Calculated properties

At the PBEsol level, Au2CuSn3 [C2/m] (-2% [010] uniaxial strain) (remark: doubtful) shows a strain energy per atom of 0.861 meV atom⁻¹. At the MACE-MPA-0 (machine-learned potential) level, Pb5SSe4 [I4/mmm] (under biaxial strain of -0.75% in the (110) plane) shows a strain energy per atom of 1.191 meV atom⁻¹ and an average in-plane stress (σxx + σyy)/2 (tensile > 0) of -0.876 GPa. According to PET-OMat-S (machine-learned potential), TaTiSi2 [Cmmm] (under biaxial strain of -3% in the (001) plane) has a strain energy per atom of 17.54 meV atom⁻¹ and an average in-plane stress (σxx + σyy)/2 (tensile > 0) of -6.232 GPa. According to PET-MAD-S 1.6 (machine-learned potential), In3GaN4 [C2/m] (+1.6% equibiaxial strain in (001), other strain components zero) has a strain energy per atom of 8.397 meV atom⁻¹ and an average in-plane stress (σxx + σyy)/2 (tensile > 0) of 6.780 GPa. According to CHGNet 0.3.0 (machine-learned potential), Ag2Cu3NiSn2 [Amm2] (+2% equibiaxial strain in (001), other strain components zero) has a strain energy per atom of 7.924 meV atom⁻¹ and an average in-plane stress (σxx + σyy)/2 (tensile > 0) of 3.770 GPa. According to Stillinger-Weber (force field), Zn2STe [P3m1] (+2.25% shear, axes [1-100] and [11-20]) has a strain energy per atom of 1.635 meV atom⁻¹ and a τ of 0.957 GPa. According to r2SCAN, spinel Ni2GeO4 (+1.5% equibiaxial strain in (001), other strain components zero) (remark: doubtful) has a strain energy per atom of 5.761 meV atom⁻¹. At the PET-OMAD-S (machine-learned potential) level, CdHgSeTe [R3m] (+1% uniaxial strain along [0001]) shows a strain energy per atom of 0.543 meV atom⁻¹ and a uniaxial stress (+ tensile, − compressive) of 0.544 GPa. At the MACE-MPA-0 (machine-learned potential) level, an isolated sheet of CoSb2Te4 (in-plane εxx = εyy = -1.5%) shows a strain energy per atom of 2.554 meV atom⁻¹ and an average in-plane stress (tensile positive) of -1.334 N/m. At the PBEsol level, Sr2HfSnO6 [I4/m] (-1.5% equibiaxial strain in (001), other strain components zero) shows a strain energy per atom of 7.422 meV atom⁻¹ and an average in-plane stress (σxx + σyy)/2 (tensile > 0) of -5.773 GPa. According to PET-MAD-S 1.6 (machine-learned potential), InGaN2 [P3m1] (+2.4% [1-100] uniaxial strain) has a strain energy per atom of 4.589 meV atom⁻¹ and a uniaxial stress (+ tensile, − compressive) of 4.687 GPa. At the PBEsol level, Ga4As3Sb [R3m] (under biaxial strain of -1.6% in the (0001) plane) shows a strain energy per atom of 5.998 meV atom⁻¹ and an average in-plane stress (σxx + σyy)/2 (tensile > 0) of -2.433 GPa. According to Tersoff (force field), SiGe [P2_1/m] (under biaxial strain of -1% in the (001) plane) has a strain energy per atom of 2.577 meV atom⁻¹ and an average in-plane stress (σxx + σyy)/2 (tensile > 0) of -1.969 GPa. At the r2SCAN level, InSc2AlN4 [P-4m2] (under biaxial strain of +1.5% in the (001) plane) shows a strain energy per atom of 2.089 meV atom⁻¹ and an average in-plane stress (σxx + σyy)/2 (tensile > 0) of 1.590 GPa. At the SevenNet-0 (machine-learned potential) level, In4PAsSb2 [R3m] (under biaxial strain of -1% in the (0001) plane) shows a strain energy per atom of 1.078 meV atom⁻¹ and an average in-plane stress (σxx + σyy)/2 (tensile > 0) of -0.549 GPa. According to PET-OMat-S (machine-learned potential), TaWAs2 [Pmm2] (under biaxial strain of -3.6% in the (100) plane) has a strain energy per atom of 47.13 meV atom⁻¹ and an average in-plane stress (σxx + σyy)/2 (tensile > 0) of -12.08 GPa. At the MACE-MPA-0+D3(BJ) (machine-learned potential) level, cubic perovskite CsCaF3 [Pm-3m] (under biaxial strain of -1% in the (001) plane) shows a strain energy per atom of 1.298 meV atom⁻¹ and an average in-plane stress (σxx + σyy)/2 (tensile > 0) of -1.124 GPa. According to PET-MAD-S 1.6 (machine-learned potential), Li2TaNbO6 [R-3] (+2% biaxial strain in the (0001) plane, other dimensions held) has a strain energy per atom of 7.909 meV atom⁻¹ and an average in-plane stress (σxx + σyy)/2 (tensile > 0) of 5.755 GPa. According to PBEsol, Pb3Ge3WO12 [R3] (under biaxial strain of -1% in the (0001) plane) has a strain energy per atom of 0.649 meV atom⁻¹ and an average in-plane stress (σxx + σyy)/2 (tensile > 0) of -0.461 GPa. At the PET-MAD-S 1.6 (machine-learned potential) level, GeSi2O6 [C2] (-1% [100] uniaxial strain) shows a strain energy per atom of 0.261 meV atom⁻¹ and a uniaxial stress (+ tensile, − compressive) of -0.641 GPa. According to PBEsol, L10 FeNi [P4/mmm] (-2% biaxial strain in the (001) plane) (remark: doubtful) has a strain energy per atom of 7.801 meV atom⁻¹. At the SevenNet-l3i5 (machine-learned potential) level, Mn2FeNi [P4mm] (+1.5% [100] uniaxial strain) shows a strain energy per atom of 1.984 meV atom⁻¹ and a uniaxial stress (+ tensile, − compressive) of 3.713 GPa. According to SevenNet-l3i5 (machine-learned potential), RhPt [R-3m] (under biaxial strain of -1.5% in the (10-10) plane) has a strain energy per atom of 7.870 meV atom⁻¹ and an average in-plane stress (σxx + σyy)/2 (tensile > 0) of -5.696 GPa. According to PBEsol, NbP [I4_1md] (+1% equibiaxial strain in (001), other strain components zero) has a strain energy per atom of 4.403 meV atom⁻¹ and an average in-plane stress (σxx + σyy)/2 (tensile > 0) of 4.869 GPa.